{"formula": "W2O2I5Br3", "sg": "P1", "xc": "hybrid DFT (HSE06)", "calculated electronic band gap [eV]": 0.65}